## FLaSe (space group P6̄m2, no. 187)
DFT-LDA results
mean electron mass: 0.30 m_e

## BaCuSbSe₃ (space group P2₁/m, no. 11)
GGA-PBEsol results
mean electron mass: 0.25 m_e

## HgNSY (space group R3̄m, no. 166)
r²SCAN+D3(BJ) results
mean electron mass: 0.18 m_e

## Ga₂InS₂Se (space group Cm, no. 8)
rVV10 results
mean electron mass: 0.22 m_e

## Cs₂F₃K (space group I4/mmm, no. 139)
GGA-PBEsol results
mean electron mass: 0.64 m_e

## AlBeScSe₄ (space group I4̄, no. 82)
r²SCAN results
mean electron mass: 0.95 m_e

## Li2InGaSe4 (space group I-4)
GGA-PBEsol results
mean electron mass: 0.22 m_e

## Ag₂BrCl₃Na₂ (space group P4/mmm, no. 123)
r²SCAN results
mean electron mass: 0.31 m_e